Simulation summary

At the HSE06-D3(BJ)//r2SCAN+rVV10 with a ωB97M-V cluster correction level, the etch step (*N)Si(OH)3 + H2O(g) → *NH + Si(OH)4(g) (H2O breaking the last Si-N back bond, with a neighbouring group of the surface as the proton's relay; once the site has reacted with 2 H2O) on β-Si3N4(0001) with OH and NH coverages of 6.0 and 6.0 nm⁻² (1.50 nm² surface cell) (remark: not checked against measurements; a better way to the gas may need less; the reference surface relaxed to a lower form; the surface is metastable, as it has a lower form) shows a desorption energy of the gaseous product of 1.05 eV.

According to RPBE//r2SCAN+rVV10, the etch step (*O)SiF3 + CF3(g) → *OCF3 + SiF3(g) (CF3• breaking the last Si-O back bond, from the O side; once the site has reacted with 1 HF) on amorphous SiO2 with 4.1 F per nm² (at a site where one Si atom starts bonded to F at 1.56, F at 1.56, F at 1.57, O at 1.60 Å, 1.45 nm² cell) (remark: not checked against measurements; includes a rearrangement after desorption; one patch of a glass that a learned potential made; one site of one small amorphous model; the surface is metastable, as it has a lower form) has a desorption energy of the gaseous product of -0.72 eV.